DFT results

formula  space group  method  density of states within about 0.4 eV of the Fermi energy [states/eV per atom]
Au4InSc5  P4/mmm  vdW-DF3-opt1  0.857